{"formula": "RbTl3Br4", "sg": "No. 156", "xc": "r²SCAN", "enthalpy of formation [eV per atom]": -1.2}
{"formula": "LiYTeS", "sg": "No. 160", "xc": "HSE06", "V/N [A^3/atom]": 24}